Simulation summary

- α-cristobalite SiO2(101) with 4.9 single silanols per nm², gain peak (mostly the O-H stretch of OH bonded to Si) in the infrared difference spectrum (after less before, reacting groups only, field normal to the surface, 20 cm-1 line width) of the step O-HfCl3* + H2O2 → O-HfCl2(OOH)* + HCl (earlier: HfCl4 binds at O-H and loses Cl as HCl), 1.6 nm² cell: r2SCAN+rVV10 (remark: not checked against measurements; the product may have lower forms) infrared intensity gained (per cell, as that of one line of the same height) 4.2 km/mol
- [CrO2(C4H5O6)(OH)] in aqueous solution, tetrahedral, singlet, ligand bound by 1 alcohol O, protonated at alcohol O and carboxyl O ×2; ligand, in any protonation state: L-tartrate: B3LYP-D4/C-PCM with no outer waters bond length from Cr to the ligand's alcohol O 1.745 Å, bond length from Cr to oxo 1.567 Å, bond length from Cr to hydroxide 1.748 Å
- reaction of HF with Al(OH)2(H2O)–PH2 (model compound for AlP) that cleaves the Al–P linkage in aqueous solution, with 3 extra explicit water molecules and 1 M etchant, via a direct route with no adduct, other than the lowest route identified: ωB97M-V/SMD//B3LYP-D4 (remark: this method missed its lab check; the metal has fewer neighbors than in many solids, so may react far more easily than its film; the metal may hold too few waters; ωB97M-V's barriers on metals are below measured ones) Gibbs energy barrier at 25 °C (largest rise from the reactants or any minimum reached first) 45.1 kJ/mol
- amorphous gallium-zinc oxide (1:2 Ga:Zn), O atom (bonded to 1 Ga and 2 Zn; 3.36 Å from the defect) at an O vacancy (charge +2; the missing O was bonded to 1 Ga and 3 Zn; nearest metals Ga at 2.1 Å, Zn at 2.3 Å, Zn at 2.4 Å, Zn at 2.5 Å and Zn at 3.2 Å): r2SCAN meta-GGA (remark: such values missed their lab check; a learned potential made the glass) quadrupole coupling C_Q of ¹⁷O 4.71 MHz, field-gradient asymmetry η 0.29
- zinc-blende InP [F-43m], interstitial Pt, neutral: HSE06 (partly with r2SCAN force constants) + T-matrix and Boltzmann transport (remark: the same calculation in r2SCAN missed its lab check; from a small supercell, whose images affect the defect strongly; rough, as an atom is too loosely held to be harmonic) threshold defect concentration (lowering the lattice thermal conductivity at 300 K by 10%) 4.6e+17 cm⁻³, threshold defect concentration (lowering the lattice thermal conductivity at 300 K by 50%) 9.4e+18 cm⁻³
- carbon diffusion along the [-111]-tilt Σ13 (431) symmetric grain boundary in bcc Mo: RPBE (remark: the same calculation in r2SCAN missed its lab check) migration barrier of the interstitial C (along [-111]) 0.65 eV, migration barrier of the interstitial C (along [2-57]) 1.55 eV
- polar orthorhombic hafnium dioxide [Pca2_1], Si on the Hf site, total magnetic moment 0 μB for q = 0 and 1 μB for q = -1, metastable configuration at q = 0: r2SCAN meta-GGA (remark: from an extrapolated curve; such values missed their lab check) relaxation energy (charge -1, from the geometry of charge 0) 1.64 eV, Huang Rhys factor (charge -1, from the geometry of charge 0) 58
- one Cr atom on free-standing pristine monolayer MoS2 in the 1H phase, under 4% biaxial tension, at the top of the penetration barrier: r2SCAN+rVV10 deformation energy of the sheet 4.73 eV
- amorphous HfSiO4 network, reaction Hf-O + CH3OH → Hf-OCH3 + H-O of one molecule with one Hf-O bond, a single typical 2.02 Å bond between the attacked Hf (bound to 6 O) and the leaving O (bound to 3 Hf, angles to the bond 113° and 147°): PBE0-D3(BJ) on r2SCAN+rVV10 geometries (remark: a learned potential made the glass; the attacked bond doesn't fully break) calculated gap of the cell at Γ (at the transition state) 6.81 eV, calculated gap of the cell at Γ (in the product) 6.46 eV
- F-43m BAs host with magnesium incorporated at 1.56% of the boron lattice positions (5.7×10²⁰ cm⁻³), neutral dopants on a regular lattice, r2SCAN cell of the dopant-free crystal, SOC off: LAK on r2SCAN geometries (remark: not checked against measurements) Fermi level below the valence band edge 0.192 eV, Fermi level below the conduction band edge 1.743 eV
- AlN (aluminium nitride), Hg on the Al site, charge +1, spin 1, about Cs symmetry, nucleus: N with 3 Al at 1.89 to 1.92 Å and 1 Hg at 2.26 Å, with the most spin, mean of 2 alike: r2SCAN on HSE06 geometries (remark: in a test radical the isotropic part was over 25% off the all-electron value) isotropic ¹⁴N hyperfine coupling a 15.1 MHz, axial ¹⁴N hyperfine coupling b (A∥ = a + 2b) 12.3 MHz
- shorted metal-insulator-metal capacitor with IrAl(110) electrodes and a wurtzite ZnO(0001) dielectric, t_FE = 8 cation layers, IrAl (CsCl type) strained to match the FE, single domain, abrupt metal/FE interfaces: LDA on r2SCAN+rVV10 geometries (remark: not checked against measurements; the electrode is strained by up to 6.5%; an electrode reconstructed; a band edge is near the Fermi level in r2SCAN+rVV10, so carriers may spill into the film) out-of-plane electric field in the film (negative if it opposes the polarization) 1.6 MV/cm
- Si2N2O [Cmc21], B on Si's site, net spin 1 μB at charge 0 and 0 μB at charge -1: DD-r2SCAN (remark: such values missed their lab check) relaxation energy (charge 0, from the geometry of charge -1) 1.06 eV, Huang Rhys factor (charge 0, from the geometry of charge -1) 13, effective phonon energy (charge 0, along the 0/-1 configuration coordinate) 71 meV, relaxation energy (charge -1, from the geometry of charge 0) 1.25 eV, Huang Rhys factor (charge -1, from the geometry of charge 0) 14, effective phonon energy (charge -1, along the 0/-1 configuration coordinate) 81 meV
- a shorted capacitor of polar (Pca21) Hf0.5Zr0.5O2 (001) between Ta-ended TaN(111) electrodes, 8 cation planes thick, ordered alloy, rock-salt TaN strained to fit the film, abrupt single-domain model, polarization counted from cubic fluorite, with 1/2 O removed and 1/2 N added for each outermost cation at its top interface, polarized away from the top interface: r2SCAN+rVV10 (remark: not checked against measurements; an electrode reconstructed) out-of-plane electric field in the film (negative if it opposes the polarization) 2.8 MV/cm
- chlorine-passivated Si0.5Ge0.5(100)-2×1 surface (one Cl on each dimer atom), C atom (in C6H16NSi; bonded to H, N and 2 C; one of 2 alike) of reacted SiH3(NiPr2) (split into C6H16ClNSi (with Cl from the slab, with no bond to the surface) and H (on Ge)), θ = 0.82 nm⁻²: PBEsol ΔSCF on r2SCAN+rVV10 geometries (remark: not checked against measurements; one random arrangement of the alloy; other products may be lower) core-level C 1s binding-energy shift (relative to C bonded to H, N and 2 C in gaseous SiH3(NiPr2)) -0.43 eV
- transition state of the first step of aqueous silicon–nitrogen bond cleavage by HF2⁻ in the silicon nitride model compound Si(NHSiH3)(OH)2–NHSiH3, 3 further explicit waters, etchant at 1 mol/L, associative path; at this point: Si-F forms: ωB97M-V/SMD//B3LYP-D4 Si-N Wiberg bond order (bond to the leaving group) 0.71, intrinsic atomic orbital charge on the leaving N -1.18 e, Si-F Wiberg bond order (forming bond) 0.15